Calculated properties

formula	symmetry	case	theory	V/N [Å3/atom]
Ag2HgGeS3Te	Cm	+1.5% biaxial strain in the (001) plane	SevenNet-0 (machine-learned potential)	26.2
Mg2Cd3Te5	I-4m2	-	WC	33.7